Simulation summary

Sr$_2$CuH$_6$ (P$\bar{3}$m1) by SevenNet-0 (machine-learned potential) (remark: without LO-TO splitting) -> maximum zone-center phonon frequency (no LO-TO splitting) 1362 1/cm
KC$_2$N$_2$I (C2/m), under uniaxial strain of -1% in the [010] direction by r²SCAN -> calculated band-gap energy 4.77 eV
C2H8IN (C2/m) by HSE06+D3(BJ) (remark: without LO-TO splitting) -> maximum zone-center phonon frequency (no LO-TO splitting) 3177 1/cm
Hf$_2$Mn$_4$Al$_3$ (P$\bar{3}$m1) by PET-OMat-S (machine-learned potential) -> ΔE$_f$ -0.26 eV per atom
La$_2$Rh$_4$NiAs$_3$ (P$\bar{4}$m2) by PBEsol -> ΔE$_f$ -0.86 eV per atom
W$_2$Rh$_4$CuNi (P4/nmm) by r²SCAN -> electronic density of states near the Fermi level (within about 0.4 eV) 0.663 states/eV per atom
K$_3$RhO$_4$ (I4/mmm) by r²SCAN -> electronic density of states near the Fermi level (within about 0.2 eV) 0.277 states/eV per atom, electron spin polarization in an energy window around E$_F$ 97.81 %, maximum atom-resolved spin moment 0.927 μ_B
SnSSe (R3m) by optB86b-vdW -> electronic density of states near the Fermi level (within about 0.2 eV) 0.394 states/eV per atom